Relaxed structures from a DFT study of an extra Cl atom in amorphous Ti42C17N41

They can include metastable forms, forms that only their symmetry keeps from distorting, and reference structures, such as a clean host or a free molecule. Many lattices were held, and may come from another functional. Learned potentials proposed many of the starting structures, and made any amorphous part.

A cell of the glass with one added Cl atom (20 C, 1 Cl, 50 N and 50 Ti atoms), relaxed in r2SCAN:
121
Lattice="10.8793 0.173 -0.1257 0.1736 10.8803 -0.1732 -0.1271 -0.1739 11.0899" pbc="T T T"
C 9.812 4.686 -0.056
N 0.3 0.574 0.228
N 8.438 1.09 0.169
N 5.774 2.099 0.197
Ti 3.736 5.3 0.164
N 1.865 8.943 0.528
Ti 3.879 2.408 0.599
Ti 6.35 4.01 0.643
Ti 1.344 7 0.596
N 5.696 5.902 0.78
Ti 6.296 7.7 0.848
Ti 2.157 0.03 0.904
Ti 9.321 7.694 0.944
N 9.636 9.634 0.896
N 6.61 10.181 0.923
C 9.51 5.311 1.157
Ti 9.845 0.541 1.558
Ti 6.994 1.314 1.558
N 4.032 10.409 1.619
N 3.011 6.496 1.669
C 4.248 3.976 1.833
Ti 3.375 8.504 1.75
N 2.398 1.812 2.006
N 7.579 3.339 1.994
C 10.415 5.156 2.177
N 7.845 7.337 2.249
N 0.253 7.428 2.243
N 0.809 4.727 2.525
C 8.505 2.584 2.6
Ti 4.8 5.921 2.623
N 5.198 7.999 2.573
Ti 5.805 9.947 2.696
Ti 8.198 5.536 2.78
N 5.556 1.209 3.014
Ti 2.45 3.439 3.037
C 10.563 7.997 3.184
Ti 3.535 0.784 3.367
N 9.455 2.955 3.415
Ti 1.843 6.631 3.399
N 10.281 0.219 3.508
Ti 5.444 3.105 3.466
N 2.501 8.545 3.524
N 6.38 5.009 3.57
N 7.478 10.143 3.697
Ti 8.395 8.29 3.846
Ti 10.595 4.734 4.2
Ti 1.022 9.662 4.266
N 3.786 2.705 4.377
N 4.619 10.223 4.399
Ti 4.356 8.269 4.5
Ti 10.741 1.842 4.551
C 3.652 6.105 4.566
N 1.251 3.229 4.709
N 8.841 6.11 4.719
N 1.886 0.401 4.869
Ti 8.881 10.777 4.881
N 1.011 6.002 5.138
Ti 5.867 0.652 5.187
N 6.507 2.675 5.23
Cl 6.556 7.738 5.217
Ti 7.133 4.557 5.283
Ti 10.413 7.416 5.409
C 4.446 5.585 5.486
N 9.357 9.119 5.506
Ti 2.423 2.112 5.772
N 9.626 1.32 6.007
N 10.237 3.921 5.999
N 1.077 8.83 6.016
Ti 2.298 7.279 6.143
Ti 3.374 10.417 6.053
C 5.347 5.127 6.324
Ti 4.868 3.064 6.435
N 7.188 0.262 6.493
C 4.085 8.442 6.512
N 4.289 1.092 6.553
C 9.025 3.836 6.559
Ti 1.291 4.516 6.566
Ti 7.736 2.221 6.841
Ti 8.09 6.662 6.78
N 2.951 3.394 7.214
C 8.086 4.635 7.272
C 9.929 7.234 7.447
Ti 10.669 9.39 7.422
Ti 10.543 2.376 7.455
N 2.234 6.133 7.596
C 3.655 8.953 7.672
C 1.649 1.066 7.884
Ti 7.479 10.028 7.911
N 7.075 8.16 7.959
N 5.759 2.658 8.111
Ti 6.221 4.871 8.346
C 6.602 6.979 8.306
C 0.521 0.383 8.441
Ti 3.566 1.773 8.445
C 0.489 4.273 8.392
N 8.612 2.03 8.652
Ti 2.799 4.644 8.798
Ti 2.348 10.002 8.795
Ti 0.642 6.562 8.872
Ti 4.591 7.339 8.931
N 1.052 8.542 8.856
N 9.236 9.754 9.026
Ti 8.874 3.998 9.155
Ti 8.824 7.753 9.156
C 0.127 3.328 9.341
N 4.505 5.464 9.337
N 6.437 10.656 9.334
Ti 6.764 1.944 9.616
Ti 9.612 0.749 9.708
N 7.123 3.95 10.037
Ti 1.305 1.687 10.054
N 3.032 3.117 10.163
N 1.948 5.753 10.277
N 3.057 0.38 10.352
N 10.392 7.271 10.383
C 10.6 3.702 10.53
N 4.727 8.29 10.597
Ti 0.098 9.113 10.597
Ti 4.979 10.198 10.698
N 7.731 7.814 10.759
Ti 7.911 9.869 10.774

A cell of the glass after its guest was taken out (20 C, 50 N and 50 Ti atoms), relaxed in r2SCAN:
120
Lattice="10.8793 0.173 -0.1257 0.1736 10.8803 -0.1732 -0.1271 -0.1739 11.0899" pbc="T T T"
C 9.797 4.707 -0.04
N 8.434 1.103 0.139
N 0.306 0.587 0.201
N 5.76 2.073 0.179
Ti 3.743 5.312 0.162
Ti 3.866 2.407 0.577
Ti 6.339 3.997 0.632
Ti 1.317 6.984 0.633
N 1.861 8.928 0.552
N 5.719 5.894 0.784
Ti 2.156 0.021 0.905
Ti 6.315 7.697 0.855
N 9.65 9.661 0.878
N 6.639 10.19 0.946
Ti 9.333 7.726 1.024
C 9.492 5.329 1.174
Ti 9.852 0.562 1.541
Ti 6.992 1.313 1.529
N 4.046 10.411 1.615
N 3.019 6.478 1.683
Ti 3.428 8.492 1.651
C 4.252 3.968 1.811
N 2.401 1.81 1.993
N 7.574 3.343 1.987
C 10.41 5.187 2.185
N 7.822 7.318 2.262
N 0.253 7.48 2.351
N 0.816 4.748 2.488
C 8.505 2.581 2.587
Ti 4.807 5.899 2.625
N 5.246 7.981 2.645
Ti 5.819 9.954 2.712
Ti 8.158 5.528 2.768
N 5.591 1.197 3.03
Ti 2.447 3.441 3.014
C 10.408 8.071 3.202
Ti 3.54 0.792 3.354
N 9.452 2.947 3.409
Ti 1.918 6.597 3.407
N 10.291 0.175 3.482
Ti 5.459 3.103 3.459
N 2.552 8.517 3.527
N 6.36 5.002 3.573
N 7.429 10.048 3.806
Ti 8.387 8.219 3.888
Ti 10.622 4.678 4.184
Ti 1.062 9.659 4.208
N 3.79 2.716 4.362
Ti 4.337 8.275 4.444
N 4.614 10.224 4.385
Ti 10.738 1.775 4.528
C 3.663 6.119 4.588
N 1.236 3.213 4.684
N 8.614 6.239 4.781
N 1.886 0.401 4.855
Ti 8.819 10.703 4.991
N 0.969 6.015 5.1
Ti 5.856 0.661 5.181
N 6.51 2.691 5.222
Ti 7.149 4.578 5.287
Ti 10.415 7.451 5.433
C 4.509 5.666 5.492
Ti 2.43 2.12 5.747
N 9.161 9.019 5.683
N 9.626 1.301 5.989
N 10.236 3.942 5.998
N 1.008 8.837 5.971
Ti 3.392 10.426 6.044
Ti 2.296 7.317 6.147
C 5.423 5.214 6.323
Ti 4.876 3.101 6.417
N 7.174 0.297 6.517
N 4.297 1.114 6.534
C 4.167 8.437 6.465
C 9.03 3.851 6.564
Ti 1.282 4.522 6.563
Ti 7.718 2.241 6.838
Ti 8.101 6.705 6.767
N 2.967 3.419 7.189
C 8.095 4.647 7.28
Ti 10.536 2.377 7.445
C 9.926 7.18 7.496
Ti 10.66 9.381 7.453
N 2.211 6.133 7.574
C 3.679 8.913 7.626
C 1.668 1.05 7.857
N 7.051 8.143 7.856
Ti 7.49 10.006 7.89
N 5.767 2.669 8.091
Ti 6.245 4.887 8.348
C 6.619 6.979 8.319
C 0.537 0.361 8.409
Ti 3.577 1.796 8.405
C 0.521 4.234 8.39
N 8.62 2.031 8.639
Ti 2.8 4.66 8.787
Ti 2.378 9.98 8.755
Ti 0.661 6.561 8.89
N 1.066 8.533 8.863
Ti 4.636 7.36 8.971
N 9.238 9.739 9.028
Ti 8.869 3.986 9.15
Ti 8.836 7.728 9.195
N 4.503 5.493 9.332
N 6.443 10.613 9.326
C 0.134 3.312 9.362
Ti 6.767 1.93 9.604
Ti 9.621 0.744 9.688
Ti 1.335 1.641 10.006
N 7.122 3.937 10.031
N 3.033 3.106 10.13
N 3.062 0.347 10.349
N 1.943 5.765 10.293
N 10.387 7.276 10.426
C 10.591 3.773 10.518
Ti 0.105 9.115 10.602
N 4.687 8.283 10.681
Ti 4.984 10.217 10.727
N 7.729 7.823 10.783
Ti 7.915 9.872 10.76

A cell of the glass after its guest was taken out (20 C, 50 N and 50 Ti atoms), relaxed in r2SCAN:
120
Lattice="10.8793 0.173 -0.1257 0.1736 10.8803 -0.1732 -0.1271 -0.1739 11.0899" pbc="T T T"
C 9.874 4.63 -0.16
Ti 3.745 5.274 0.095
N 8.473 1.09 0.222
N 5.795 2.097 0.2
N 0.315 0.541 0.262
N 1.884 8.939 0.544
Ti 3.902 2.419 0.593
Ti 1.384 7.005 0.557
Ti 6.339 4.02 0.65
N 5.714 5.884 0.793
Ti 6.311 7.664 0.827
Ti 2.176 0.025 0.904
Ti 9.309 7.672 0.885
N 9.655 9.591 0.888
N 6.644 10.191 0.937
C 9.597 5.214 1.079
Ti 9.866 0.478 1.568
Ti 6.994 1.324 1.576
N 3.025 6.499 1.641
N 4.015 10.37 1.625
C 4.286 3.977 1.855
Ti 3.333 8.511 1.886
N 2.42 1.804 2.002
C 10.46 5.082 2.133
N 7.442 3.435 2.184
N 7.874 7.243 2.204
N 0.274 7.427 2.191
N 0.852 4.699 2.545
Ti 4.649 5.968 2.574
N 5.259 7.988 2.586
Ti 5.707 9.965 2.616
C 8.413 2.581 2.658
Ti 8.294 5.46 2.671
N 5.503 1.189 2.997
Ti 2.47 3.406 3.056
C 10.681 7.826 3.206
Ti 3.488 0.761 3.402
N 9.433 2.903 3.401
Ti 1.808 6.561 3.392
N 10.453 10.984 3.358
Ti 5.454 3.034 3.46
N 2.538 8.441 3.65
N 7.386 10.174 3.724
Ti 7.741 8.177 3.959
Ti 10.588 4.695 4.186
Ti 1.082 9.624 4.204
N 3.782 2.668 4.407
N 4.676 10.134 4.435
Ti 10.68 1.777 4.536
C 3.696 6.073 4.543
N 8.769 5.91 4.614
N 1.223 3.153 4.704
Ti 4.771 8.107 4.688
N 1.934 0.331 4.892
Ti 8.835 10.593 4.892
Ti 5.905 0.595 5.11
N 6.544 2.707 5.175
N 0.975 5.962 5.157
Ti 10.358 7.447 5.205
N 6.532 7.511 5.167
Ti 7.269 4.579 5.353
C 4.572 5.494 5.365
N 8.942 8.831 5.488
Ti 2.408 2.077 5.781
N 0.903 8.797 5.941
N 9.58 1.234 5.97
N 10.242 3.88 6.01
Ti 3.486 10.371 6.018
Ti 2.285 7.289 6.057
C 5.409 5.094 6.291
Ti 4.877 3.049 6.375
N 7.202 0.258 6.467
N 4.299 1.066 6.549
Ti 1.3 4.507 6.534
C 9.035 3.845 6.603
Ti 7.952 6.953 6.554
C 4.154 8.367 6.622
Ti 7.708 2.177 6.814
N 2.957 3.39 7.186
C 8.09 4.7 7.247
Ti 10.5 2.308 7.418
C 9.882 7.221 7.423
N 2.231 6.15 7.525
Ti 10.694 9.304 7.464
C 3.561 8.974 7.662
C 1.626 1.1 7.911
N 7.024 8.231 7.932
Ti 7.515 10.058 7.91
N 5.772 2.644 8.059
C 6.648 7.007 8.245
Ti 6.256 4.928 8.277
Ti 3.56 1.783 8.443
C 0.504 4.317 8.372
C 0.516 0.395 8.465
N 8.589 1.977 8.63
Ti 2.838 4.675 8.745
Ti 0.645 6.529 8.84
Ti 4.627 7.384 8.844
Ti 2.344 10.046 8.816
N 1.072 8.531 8.852
N 9.264 9.743 9.026
Ti 8.859 3.987 9.116
Ti 8.823 7.732 9.116
C 0.099 3.323 9.226
N 4.527 5.507 9.296
N 6.469 10.683 9.343
Ti 6.752 1.965 9.586
Ti 9.626 0.759 9.74
N 7.126 3.945 10.019
Ti 1.272 1.779 10.091
N 3.052 3.152 10.155
N 1.967 5.754 10.229
N 3.063 0.407 10.365
N 10.391 7.26 10.362
C 10.628 3.535 10.476
N 4.812 8.309 10.527
Ti 0.114 9.099 10.597
N 7.733 7.823 10.739
Ti 5.008 10.199 10.688
Ti 7.912 9.882 10.758

A cell of the glass with one added Cl atom (20 C, 1 Cl, 50 N and 50 Ti atoms), relaxed in r2SCAN:
121
Lattice="10.8793 0.173 -0.1257 0.1736 10.8803 -0.1732 -0.1271 -0.1739 11.0899" pbc="T T T"
N 8.383 1.125 0.015
Ti 3.675 5.297 0.091
N 0.301 0.501 0.21
N 5.826 2.251 0.215
Ti 3.897 2.385 0.547
Ti 1.329 7.005 0.54
N 1.848 8.935 0.545
N 5.524 5.947 0.692
Ti 2.32 10.889 0.741
Ti 6.287 7.684 0.804
Ti 9.284 7.701 0.83
N 9.591 9.62 0.814
N 6.644 10.172 0.913
C 9.698 5.147 0.993
Ti 6.148 4.144 1.177
Ti 9.831 0.517 1.542
Ti 7.021 1.349 1.521
N 2.963 6.505 1.605
N 4.059 10.362 1.585
C 4.135 3.946 1.843
Ti 3.346 8.494 1.833
N 2.392 1.744 1.999
N 7.785 3.229 2.015
C 10.51 5.001 2.094
N 7.889 7.229 2.142
N 0.199 7.421 2.166
C 8.704 2.42 2.468
N 0.91 4.649 2.511
Ti 8.33 5.412 2.597
Ti 4.649 5.992 2.594
N 5.252 7.962 2.564
Ti 5.782 9.932 2.649
N 5.588 1.17 3.028
Ti 2.466 3.362 3.003
N 9.817 2.648 3.103
N 6.354 4.89 3.137
C 10.648 7.822 3.21
N 10.565 10.781 3.2
Ti 1.745 6.555 3.342
Ti 3.538 0.717 3.375
Ti 5.445 3.021 3.537
N 2.568 8.442 3.573
N 7.431 10.096 3.771
Ti 7.863 8.094 3.935
Ti 10.618 4.631 4.137
Ti 1.115 9.526 4.17
Ti 0.048 1.38 4.421
N 3.755 2.633 4.399
N 4.716 10.12 4.42
N 8.808 5.871 4.516
C 3.585 6.144 4.474
Ti 4.803 8.086 4.663
N 1.959 0.304 4.833
N 1.213 3.099 4.762
Ti 6.847 5.092 5.03
Ti 8.853 10.582 4.958
Ti 5.941 0.637 5.122
N 0.977 5.907 5.116
N 6.593 7.242 5.062
N 6.484 2.778 5.196
Ti 10.388 7.429 5.177
C 4.331 5.561 5.404
N 8.975 8.83 5.595
N 9.876 1.188 5.789
Ti 2.417 2.037 5.773
N 0.941 8.752 5.93
N 10.237 3.973 5.995
Ti 2.308 7.262 6.028
Ti 3.522 10.368 6.012
Ti 4.789 3.07 6.312
C 5.113 5.179 6.362
N 7.312 0.417 6.471
N 4.348 1.071 6.548
Ti 1.291 4.496 6.504
Ti 8.03 6.934 6.553
C 4.186 8.362 6.587
C 9.218 4.109 6.782
Ti 7.405 2.466 6.946
C 7.979 4.654 6.989
N 2.901 3.366 7.194
Ti 10.443 2.221 7.313
C 9.896 7.16 7.428
Ti 10.706 9.314 7.415
N 2.21 6.144 7.502
C 3.559 8.952 7.621
Ti 7.543 10.076 7.82
C 1.706 1.017 7.864
N 7.031 8.25 7.857
N 5.819 2.74 8.105
Ti 6.155 5.005 8.092
C 6.588 7.043 8.119
C 0.551 0.374 8.404
Ti 3.607 1.835 8.428
C 0.429 4.394 8.391
N 8.67 2.092 8.537
Ti 2.78 4.659 8.742
Ti 0.618 6.547 8.812
Ti 4.562 7.378 8.81
N 1.065 8.548 8.842
Ti 2.37 10.029 8.796
Ti 9.19 4.162 8.929
N 9.252 9.774 8.961
Ti 8.819 7.768 9.081
C 0.327 3.268 9.161
N 4.457 5.52 9.236
N 6.446 10.733 9.275
Ti 9.635 0.815 9.658
Ti 6.84 1.705 9.715
Ti 1.296 1.715 10.043
N 3.101 3.126 10.113
Cl 7.255 4.515 10.218
N 1.922 5.745 10.22
N 10.365 7.297 10.329
N 3.062 0.387 10.379
C 10.687 3.346 10.408
N 4.738 8.31 10.505
Ti 0.103 9.122 10.563
N 7.691 7.804 10.662
Ti 7.895 9.869 10.709
Ti 4.946 10.15 10.751
C 9.953 4.366 10.889

A cell of the glass with one added Cl atom (20 C, 1 Cl, 50 N and 50 Ti atoms), relaxed in r2SCAN:
121
Lattice="10.9506 0.1776 0.0427 0.1774 10.6365 -0.1664 0.0452 -0.1648 11.0493" pbc="T T T"
Ti 6.28 1.854 0.215
N 10.559 0.584 0.489
N 2.406 0.95 0.493
N 10.675 3.123 0.522
N 6.708 6.144 0.631
Ti 4.218 10.176 0.628
N 0.524 8.406 0.713
N 8.598 8.978 0.729
N 4.2 4.206 0.965
Ti 7.897 4.483 0.973
N 5.872 8.828 1.148
Ti 9.092 1.999 1.224
N 1.147 5.848 1.194
Ti 3.704 2.32 1.298
Ti 0.893 1.797 1.537
N 3.973 6.807 1.607
Ti 10.072 9.856 1.57
N 5.211 0.966 1.705
Ti 10.637 4.703 1.724
N 7.108 2.747 1.827
Ti 7.644 7.464 1.904
Ti 2.795 5.047 1.992
Ti 5.455 5.505 2.072
Ti 7.193 10.248 2.066
N 9.197 6.249 2.158
Ti 11.059 7.3 2.388
N 3.537 9.82 2.439
N 8.79 0.614 2.665
C 2.389 3.001 2.707
N 9.175 3.597 2.705
C 6.671 3.761 2.672
Ti 4.666 8.234 2.801
C 1.221 3.764 2.907
N 6.545 6.553 3.324
Ti 1.797 9.27 3.283
N 0.539 0.992 3.367
N 7.604 8.965 3.425
N 10.634 9.024 3.357
C 3.278 2.254 3.515
Ti 4.41 0.652 3.564
N 3.987 5.005 3.612
Ti 8.122 5.135 3.591
Ti 7.807 2.025 3.738
C 0.617 4.796 3.734
C 1.789 7.245 3.762
Ti 10.484 3.138 4.097
C 3.074 7.799 4.141
Ti 5.094 3.416 4.181
C 0.943 6.163 4.201
C 6.614 9.584 4.163
C 6.513 0.369 4.276
Ti 10.077 0.118 4.461
C 5.961 1.591 4.65
N 5.555 8.824 4.664
Ti 1.884 1.165 4.922
Ti 3.241 5.999 5.014
N 9.218 1.873 5.113
N 1.373 9.947 5.084
Ti 6.451 6.952 5.287
Ti 0.31 8.072 5.306
N 3.682 0.398 5.606
C 9.029 4.679 5.565
C 7.7 5.222 5.585
C 0.81 2.695 5.735
Ti 3.814 9.157 5.704
Ti 11.014 5.204 5.907
N 5.048 3.748 6.04
N 4.789 6.418 6.101
N 10.072 9.762 6.149
Ti 4.855 1.796 6.59
N 0.754 1.649 6.741
N 2.181 5.194 6.707
N 10.447 7.042 6.768
Ti 9.802 2.691 6.881
N 7.386 7.844 6.875
N 1.912 8.353 6.975
Ti 6.809 3.999 7.093
Ti 0.836 10.195 7.092
Ti 8.671 6.174 7.174
N 6.501 0.841 7.438
Ti 4.062 4.684 7.37
C 6.856 2.059 7.544
Ti 1.631 3.375 7.46
Ti 9.31 8.711 7.538
N 4.656 8.952 7.505
N 10.807 4.362 7.743
N 3.464 2.683 7.769
Ti 1.363 6.673 7.806
Ti 6.532 9.642 7.824
Ti 5.365 7.055 7.906
N 8.332 4.492 8.364
N 9.584 1.591 8.502
N 5.638 5.014 8.477
Ti 3.095 8.763 8.546
N 2.016 10.493 8.759
C 3.48 6.657 8.926
N 8.173 9.64 8.861
N 10.747 9.217 8.975
N 8.924 6.758 9.248
Ti 2.854 1.475 9.298
Ti 8.279 2.794 9.423
Ti 10.11 5.077 9.373
N 6.278 7.554 9.539
N 0.562 6.362 9.611
Ti 9.438 0.212 9.73
Ti 7.194 5.729 9.679
C 4.75 0.746 9.75
Cl 1.716 3.48 9.881
C 5.756 10.369 9.876
N 3.55 5.842 10.012
Ti 4.885 4.005 10.189
Ti 10.179 7.923 10.215
C 4.582 2.044 10.266
N 6.778 3.63 10.517
Ti 7.082 8.999 10.453
N 3.13 8.632 10.637
Ti 1.499 9.941 10.621
N 8.086 1.164 10.728
C 9.729 3.664 10.93
Ti 1.931 6.887 10.897
Ti 4.734 7.384 10.883

A cell of the glass after its guest was taken out (20 C, 50 N and 50 Ti atoms), relaxed in r2SCAN:
120
Lattice="10.9506 0.1776 0.0427 0.1774 10.6365 -0.1664 0.0452 -0.1648 11.0493" pbc="T T T"
Ti 6.338 1.998 0.268
N 10.812 3.179 0.363
Ti 4.357 10.359 0.385
N 10.547 0.597 0.503
N 2.38 1.014 0.46
N 6.753 6.114 0.659
N 0.505 8.409 0.716
N 8.594 8.981 0.667
N 4.216 4.173 0.92
Ti 7.937 4.463 0.963
N 5.845 8.862 1.082
Ti 9.162 1.997 1.179
N 1.188 5.861 1.199
Ti 3.738 2.317 1.357
Ti 0.928 1.847 1.529
N 4.013 6.804 1.611
Ti 10.045 9.856 1.575
Ti 10.688 4.708 1.666
N 5.285 0.968 1.764
N 7.128 2.785 1.871
Ti 7.693 7.455 1.881
Ti 2.833 5.043 1.975
Ti 7.169 10.275 2.001
Ti 5.492 5.514 2.094
N 9.239 6.253 2.117
Ti 11.071 7.304 2.391
N 3.528 9.856 2.396
N 8.801 0.636 2.641
C 2.419 3.014 2.734
N 9.233 3.594 2.651
C 6.705 3.783 2.729
Ti 4.633 8.311 2.753
C 1.244 3.778 2.902
N 6.631 6.533 3.327
N 7.614 8.962 3.339
Ti 1.81 9.293 3.259
N 0.563 1.005 3.356
N 10.63 9.03 3.354
Ti 4.436 0.629 3.538
C 3.333 2.284 3.546
N 4.015 5 3.623
Ti 8.176 5.135 3.585
Ti 7.828 2.015 3.735
C 0.622 4.815 3.713
C 1.794 7.258 3.751
Ti 10.506 3.159 4.078
C 3.075 7.804 4.139
C 6.644 9.57 4.104
C 6.556 0.358 4.239
C 0.945 6.174 4.195
Ti 5.081 3.421 4.291
Ti 10.115 0.127 4.46
N 5.579 8.822 4.621
C 5.992 1.561 4.689
Ti 1.906 1.185 4.903
Ti 3.228 5.993 5.012
N 9.246 1.88 5.107
N 1.366 9.966 5.064
Ti 6.432 6.888 5.277
Ti 0.325 8.082 5.307
C 9.053 4.701 5.527
N 3.675 0.401 5.646
C 7.665 5.087 5.592
C 0.861 2.723 5.723
Ti 3.844 9.138 5.681
Ti 11.022 5.209 5.901
N 4.785 6.364 6.111
N 4.841 3.559 6.218
N 10.099 9.749 6.167
Ti 5.032 1.584 6.52
N 0.835 1.675 6.74
N 2.122 5.24 6.683
N 10.443 7.015 6.782
N 7.392 7.786 6.839
Ti 9.851 2.651 6.866
N 1.9 8.393 6.991
Ti 6.68 3.942 7.143
Ti 0.845 10.226 7.094
Ti 8.621 6.138 7.152
N 6.667 0.777 7.365
Ti 1.595 3.433 7.496
Ti 3.95 4.782 7.49
Ti 9.344 8.667 7.548
N 4.671 8.936 7.464
C 6.916 2.026 7.593
Ti 6.595 9.593 7.717
N 10.841 4.274 7.845
Ti 1.336 6.713 7.823
Ti 5.327 7.065 7.907
N 8.281 4.48 8.347
N 9.608 1.547 8.506
N 5.592 5.016 8.522
Ti 3.104 8.831 8.551
N 3.147 3.307 8.674
N 8.177 9.597 8.831
N 1.961 10.525 8.78
C 3.436 6.685 8.922
N 10.743 9.185 9.017
N 8.88 6.751 9.237
Ti 8.25 2.765 9.357
Ti 10.037 5.108 9.374
C 4.632 0.671 9.524
Ti 2.801 1.49 9.517
N 0.527 6.321 9.623
N 6.246 7.504 9.551
C 5.641 10.251 9.641
Ti 9.417 0.179 9.735
Ti 7.119 5.677 9.696
N 3.522 5.894 10.043
Ti 4.685 3.905 10.06
Ti 10.12 7.91 10.247
C 4.569 1.817 10.407
Ti 7.033 9.013 10.397
N 6.745 3.611 10.494
N 3.102 8.658 10.646
Ti 1.473 9.924 10.633
N 8.041 1.119 10.745
C 9.755 3.657 10.889
Ti 1.898 6.891 10.883
Ti 4.696 7.426 10.889

A cell of the glass with one added Cl atom (20 C, 1 Cl, 50 N and 50 Ti atoms), relaxed in r2SCAN:
121
Lattice="10.9506 0.1776 0.0427 0.1774 10.6365 -0.1664 0.0452 -0.1648 11.0493" pbc="T T T"
Ti 6.261 2.169 0.304
N 10.571 0.781 0.56
N 6.772 6.144 0.691
N 0.474 8.466 0.732
N 8.637 9.054 0.658
Ti 4.211 10.143 0.696
N 2.426 0.724 0.773
N 4.33 4.127 0.961
Ti 7.925 4.544 1.031
N 5.893 8.809 1.143
Ti 9.117 2.091 1.243
Ti 3.641 2.272 1.297
N 1.202 5.948 1.301
Ti 10.72 4.658 1.556
Ti 10.048 9.951 1.635
N 5.213 0.965 1.653
Ti 0.963 1.647 1.746
N 4.029 6.782 1.656
N 7.099 2.854 1.922
Ti 2.874 5.011 1.898
Ti 7.702 7.491 1.917
Ti 7.143 10.354 1.931
Ti 5.509 5.49 2.117
N 9.263 6.264 2.104
Ti 11.028 7.324 2.406
N 3.575 9.729 2.478
N 8.767 0.694 2.645
N 9.244 3.642 2.656
C 2.426 3.02 2.768
C 6.731 3.833 2.827
Ti 4.712 8.191 2.799
C 1.273 3.815 2.904
N 6.652 6.582 3.34
N 7.669 9.035 3.278
N 10.646 9.112 3.389
N 0.553 0.994 3.488
Ti 1.801 9.335 3.458
Ti 4.374 0.635 3.559
C 3.291 2.275 3.577
N 4.02 4.996 3.58
Ti 8.232 5.165 3.629
Ti 7.798 2.05 3.763
C 0.647 4.786 3.768
C 1.721 7.311 3.901
Ti 10.531 3.068 4.077
C 6.706 9.568 4.08
C 6.5 0.363 4.179
C 0.867 6.186 4.188
C 3.058 7.781 4.184
Ti 5.069 3.44 4.264
Ti 10.109 0.116 4.631
C 5.947 1.57 4.617
N 5.744 8.742 4.652
Ti 3.202 5.948 4.982
N 9.188 1.903 5.115
Ti 6.448 6.865 5.305
N 1.243 10.01 5.257
N 3.78 0.059 5.352
Ti 2.058 1.094 5.362
Ti 0.289 8.086 5.474
C 8.99 4.667 5.61
C 7.641 5.149 5.614
Ti 4.058 8.863 5.654
C 0.695 2.689 5.775
Ti 10.978 5.181 5.926
N 4.7 6.519 6.101
N 4.846 3.668 6.16
N 9.954 9.732 6.226
Ti 4.89 1.626 6.462
N 2.099 5.207 6.568
N 0.514 1.682 6.766
N 10.368 7.007 6.83
Ti 9.703 2.776 6.944
N 7.302 7.787 6.929
N 3.028 1.627 7.123
Ti 6.638 3.959 7.136
N 1.732 8.323 7.116
Ti 8.589 6.147 7.203
Ti 0.669 10.255 7.289
N 6.483 0.815 7.442
Ti 1.663 3.398 7.442
Ti 3.911 4.895 7.452
C 6.777 2.051 7.552
Ti 9.212 8.673 7.612
N 4.601 8.943 7.56
Ti 6.477 9.64 7.793
N 10.894 4.349 7.876
Ti 1.306 6.582 7.862
Ti 5.344 7.088 7.909
N 8.3 4.467 8.334
N 5.591 5.054 8.508
N 9.503 1.573 8.567
Ti 2.999 8.777 8.552
N 3.13 3.656 8.71
C 3.355 6.64 8.948
N 8.063 9.665 8.886
N 1.764 -0.093 9.046
Ti 2.876 1.559 8.998
N 10.628 9.271 9.048
N 8.832 6.799 9.298
Ti 10.042 5.121 9.417
Ti 8.273 2.874 9.517
N 6.187 7.441 9.602
Ti 7.118 5.663 9.721
N 0.479 6.371 9.687
Ti 9.298 0.24 9.807
C 5.589 10.147 9.786
C 4.88 0.686 9.868
Ti 4.597 4.013 10.005
N 3.5 5.921 10.136
C 4.547 1.942 10.162
Ti 10.088 7.97 10.281
Ti 7.068 8.871 10.424
N 6.723 3.705 10.502
N 3.073 8.625 10.655
Ti 1.482 9.97 10.709
N 7.943 1.212 10.839
Cl 1.469 3.102 10.926
C 9.543 3.832 10.914
Ti 1.831 6.932 10.924
Ti 4.655 7.374 10.907
